Q: What does TPSS give for a P dopant on an In site in wolframite-type indium vanadate [P2/c, #13] (1 out of 4)?
A: The M_tot per cell is 2 μ_B and the maximum local spin moment is 1.646 μ_B.